Computed values

At the r²SCAN level, Ni₂Ti₃Cu₃Al₂ in Pm, no. 6 (remark: doubtful: the result may have an error that comes from the set-up or the analysis) shows an average distance from the Ti site to its first coordination shell of 2.720 angstrom.